1. low-density a-InGaZnO4 (ρ = 5.24 g/cm³), Zn atom (with a share of the trapped electrons; neighbours O at 2.03, 2.13 and 2.15 Å; nearest metal Ga at 2.51 Å; 1.64 Å from the defect) at an O vacancy holding one H (charge -1; as H on metal; the missing O was bonded to 1 Ga and 2 Zn; nearest metals Zn at 1.6 Å, Ga at 1.7 Å, Zn at 2.1 Å, Zn at 2.8 Å and Zn at 3.7 Å): r²SCAN (remark: a learned potential made the glass; it may ionize in a larger cell; metals trap two of the electrons, and in HSE06 such forms are almost never as stable as charge +1) s-electron gain inside the atomic sphere vs. the same atom with no defect 0.08